Compound	Space group	Case	Method	Remark	Result
Sn₄In₃AlBa₄H₄	P3m1, No. 156	-	MACE-MPA-0 (machine-learned potential)	-	θ_D^el 229.9 K
Al₂GaCuRh₂Hf₃	Cm, No. 8	substitutional germanium impurity at the aluminum site (Ge_Al), 1 out of 6	PBEsol	-	substitutional energy 0.05 eV
Mg2Hf2CuAgZn2	P-4m2	-	r2SCAN	-	atomic volume 17.0 Å3/atom
V₂Y₂O₇	Fd3̄m, No. 227	substitutional hafnium impurity at the vanadium site (Hf_V), 1 out of 8	r2SCAN+rVV10	-	substitutional energy -3.07 eV
HfPd9Sn2	P4/mmm	neutral Hf-on-Pd antisite (site 1 of 4), 24-atom cell	LDA	-	DOS near E_F (about ±0.4 eV) 0.441 states/eV per atom
monoclinic wolframite scandium niobate	-	substitutional lead impurity at the scandium site (Pb_Sc), 1 out of 4	r2SCAN+rVV10	-	substitutional energy 8.03 eV
Hf4GeC2Bi	P-6m2	-	PBEsol	-	DOS near E_F (about ±0.2 eV) 0.415 states/eV per atom; Hill-averaged shear modulus G_H 82.99 GPa; isotropic Young's modulus in the Voigt–Reuss–Hill (VRH) scheme 209.4 GPa; elastic constant C11 247.0 GPa; elastic constant C12 84.60 GPa; elastic constant C13 103.0 GPa
alpha-V2O5	Pmmn	(100) surface, 7.1 Å film	r2SCAN	-	avg. NN distance r_NN 1.662 Å; separation of the film's two opposite outermost atomic planes 5.898 Å; min. internuclear distance 1.576 Å
CuK₅Sb₂	R3̄m, No. 166	-	HISS	-	computed minimum direct energy gap 1.932 eV
GaPdCoTi	I4̄m2, No. 119	substitutional zinc impurity at the gallium site (Zn_Ga), 1 out of 8	PET-OMat-S (machine-learned potential)	-	substitutional energy 0.38 eV
AlBiTe₃(010) surface	P2₁/m, No. 11	12.4-Å-thick slab	r2SCAN	doubtful: it includes the strain energy of another functional's geometry	surface energy γ 0.18 J/m²
TaAlN2	P3m1	-	HSEsol	-	DOS near E_F (about ±0.2 eV) 0.388 states/eV per atom; average v_F 3.611 10⁵ m/s
Nb5Fe4Si4	I4/m	neutral Fe-on-Si antisite, 26-atom cell	TM	-	DOS near E_F (about ±0.4 eV) 0.822 states/eV per atom; spin polarisation near the Fermi level -12.21 %; cell spin magnetic moment 14.07 μB; maximum atom-resolved spin moment 1.769 μB
Pt₂PTe₃	P3̄m1, No. 164	-	r2SCAN+D3(BJ)-ATM	-	computed band-gap energy 0.00 eV
Ga₆Ir₄Y	I4̄2m, No. 121	-	PBEsol	without LO-TO splitting	highest Γ-point phonon frequency 284 cm-1
Mo₄TaSe₁₀	P1, No. 1	substitutional antimony impurity at the molybdenum site (Sb_Mo) (site 3 of 4), 1 out of 8	MACE-MPA-0 (machine-learned potential)	doubtful: it includes the strain energy of another functional's geometry	substitutional energy 3.06 eV
TiVLiSe₄(010) surface	Cm, No. 8	8.7-Å-thick slab	PBEsol	-	avg. NN distance r_NN 2.428 Å; separation of the film's two opposite outermost atomic planes 7.703 Å; min. internuclear distance 2.287 Å
Cd₄Se₃Te	P3m1, No. 156	neutral cadmium interstitial (Cdᵢ), 48-atom cell, chemical potentials of the pure elements	r2SCAN+D3(BJ)-ATM	doubtful: it includes the strain energy of another functional's geometry	defect formation energy 1.59 eV
IrSc₃O	R3̄c, No. 167	-	SevenNet-0 (machine-learned potential)	-	formation enthalpy -1.57 eV atom⁻¹
trigonal barium disilicide	P3̄m1, No. 164	-	MS0	-	DOS near E_F (about ±0.4 eV) 0.216 states/eV per atom
kesterite CZTSe	I4̄, No. 82	substitutional rhenium impurity at the copper site (Re_Cu) (site 1 of 2), 1 out of 10	HSE06	doubtful: it includes the strain energy of another functional's geometry	substitutional energy 4.38 eV
ZrCuNaTe₃	Pnma, No. 62	-	HISS	-	computed minimum direct energy gap 0.921 eV
TiTa2NbMo4	R-3m	-	LDA	doubtful: it includes the strain energy of another functional's geometry	formation enthalpy -0.14 eV atom⁻¹
Zn₂CdO₃	I4̄m2, No. 119	-	WC	-	computed E_LUMO − E_HOMO 0.071 eV